Formula, Space group, lab value, Theory, Result
BiI3, "P-31m, #162", "a = 7.5, c = 6.9 Å (bimolecular hexagonal cell, electron diffraction); BiI3 (R-3): density 5.778 g/cm³ (293 K)", PBE+D3(BJ), lattice parameter a 7.512 angstrom; unit-cell parameter c 6.927 angstrom; density 5.785 g cm⁻³; ⟨d_NN⟩ 3.095 angstrom; average interlayer distance d 6.927 angstrom
WMo2, "Fmmm, #69", -, GGA-PBEsol, lattice parameter a 3.137 angstrom; unit-cell edge length b 4.445 angstrom; unit-cell parameter c 13.30 angstrom; density 13.46 g cm⁻³; ⟨d_NN⟩ 2.711 angstrom; shortest nearest-neighbor distance 2.708 angstrom